{"compound": "BiS₄SbSn", "system": "ultrathin sheet", "method": "DFT-LDA", "remark": "doubtful", "electron affinity χ [eV]": 5.45}
{"compound": "CdF2", "system": "sheet", "method": "DFT (PBEsol)", "electron affinity χ [eV]": 4.87}
{"compound": "PbSSeSn", "system": "ultrathin sheet, biaxially strained in plane by -0.75%", "method": "HSE06@PBE", "remark": "doubtful", "electron affinity χ [eV]": 3.16}
{"compound": "GeSe", "system": "sheet, +0.75% biaxial strain in its plane", "method": "MS2", "electron affinity χ [eV]": 3.38}
{"compound": "titanium dioxide (TiO₂)", "system": "ultrathin sheet", "method": "HSE06 hybrid DFT", "electron affinity χ [eV]": 5.12}
{"compound": "GeSSe", "system": "ultrathin sheet, in the SnSSe lattice", "method": "DFT (PBEsol)", "remark": "doubtful", "electron affinity χ [eV]": 6.22}
{"compound": "boron antimonide (BSb)", "system": "ultrathin sheet, biaxially strained in plane by +3.6%", "method": "PBE+D3(BJ)", "electron affinity χ [eV]": 4.26}
{"compound": "BiSb₃Te₆", "system": "ultrathin sheet, biaxially strained in plane by +1%", "method": "RPBE+D3", "electron affinity χ [eV]": 4.17}